DFT results

PBEsol on r2SCAN geometries run on additional lithium atom in the amorphous Ta₄N matrix, geometry-optimized from the largest cavities, site average (remark: the same calculation in r2SCAN missed its lab check; a learned potential made the glass; other atoms move most in some hops; single hops understate the barrier to diffusion) finished: barrier of the easiest single hop = 1.91 eV, solution energy at the easiest hop's saddle (against bulk Li) = 2.21 eV